First-principles data

tetragonal Nb₄N₃; AM05; electronic density of states near the Fermi level (within about 0.2 eV) 0.397 states/eV per atom
Bi1 O6 Sn2 Ta1 (Pmm2); DFT-PBE; calculated energy gap 1.6 eV
As2 Cr1 Fe1 (P3̄m1), +1.5% biaxial strain in (0001), no Poisson relaxation; WC; electronic density of states near the Fermi level (within about 0.2 eV) 0.694 states/eV per atom; average Fermi velocity 3.199 10⁵ m/s; spin polarization near the Fermi level 46.71 %; largest on-site spin moment 2.552 Bohr magnetons
O9 Pb3 Sn1 Zr2 (P4/mmm), at 3 GPa; DFT (LDA); calculated energy gap 2.3 eV
Mo1 O6 Te1 (P4/mmm); SevenNet-0 (machine-learned potential); softest optical mode frequency at q = 0 (negative if unstable) -247.4 1/cm
Ba1 Ca1 O6 Ru2 (Imm2); AM05; cell volume per atom 12 A^3/atom
O5 Sn1 W1 (I4mm); r²SCAN+rVV10 (remark: doubtful); directional harmonic mean hole mass ⟨1/m_h*⟩⁻¹ 1.496 m₀
Ga5 N6 Y1 (C2/m); DFT-PBE; electron effective mass 0.12 m₀
B2 N1 P1 (P3m1), ε_[11̄00] = -1%, uniaxial; DFT (LDA) (remark: without LO-TO splitting); maximum zone-center phonon frequency (no LO-TO splitting) 997 1/cm
Mo1 N2 Nb1 (P4/mmm), in the HfNbN₂ lattice; DFT-PBEsol; net spin moment 0.0 μ_B/atom
TiSnAs2S2 (Imm2); optB88-vdW; electronic density of states near the Fermi level (within about 0.2 eV) 0.542 states/eV per atom
SnGe3 (P-4m2), +2% uniaxial strain along [110]; DFT-PBEsol; average transverse strain -0.587 %
W; PBE+SOC; electronic density of states near the Fermi level (within about 0.2 eV) 0.431 states/eV per atom; average Fermi velocity 7.721 10⁵ m/s
Ni2 Sb2 Sr1 Ti1 (R3m); PET-OMat-S (machine-learned potential); cell volume per atom 22 A^3/atom
Cd1 Se2 Sn1 (P4/nmm); RPBE; electronic density of states near the Fermi level (within about 0.2 eV) 0.236 states/eV per atom
Mn2 Ni3 Pt3 (Pmmm); DFT-PBEsol; net spin moment 1.1 μ_B/atom
Ge2 Pt1 Zr1 (Pmn2₁), +1.2% equibiaxial strain in (010); DFT-PBEsol; calculated energy gap 0.0 eV
Cd1 O3 Sn1 (R32), +1.5% equibiaxial strain in (0001); DFT-PBEsol (remark: without LO-TO splitting); maximum zone-center phonon frequency (no LO-TO splitting) 598 1/cm
Cd1 Pb3 S1 Se3 (R3m), -2% equibiaxial strain in (0001); DFT-PBEsol (remark: doubtful: the gap is so narrow that the bands may be inverted); electron effective mass 0.19 m₀
Au3 Fe2 Ni3 (Pmmm); DFT-PBEsol; cell volume per atom 13 A^3/atom
Hf1 O6 Pb1 Sr1 Zr1 (F4̄3m), in the BaSrHfZrO₆ lattice; DFT-PBEsol; mean distance to the closest neighbouring atom 2.241 Å; avg. NN distance at the Pb site (12 neighbors) 2.932 Å
Cd4 Mn1 S5 (R3m), -3% equibiaxial strain in (0001); DFT-r2SCAN; largest on-site spin moment 4.362 Bohr magnetons
HfGeSn2O8 (Pmm2); r²SCAN+rVV10; directional harmonic mean hole mass ⟨1/m_h*⟩⁻¹ 1.710 m₀
Hf3 O8 Ti1 (P4/mmm), in the Hf₃ZrO₈ lattice; DFT-PBE (remark: doubtful); directional harmonic mean hole mass ⟨1/m_h*⟩⁻¹ 0.661 m₀